Simulation summary

compound; system; functional; remark; equilibrium charge state at EF = E_VBM of Si [e]; most stable charge state for a Fermi level at the Si conduction-band edge [e]
Pt on Si's site with added H near the interface of SiO2 on Si(001) (model 3); 3.4 Å into the Si from interface 1; r²SCAN; "one site in one model; shallow levels aren't counted; the passivant doesn't stay bonded at the defect"; 1; -1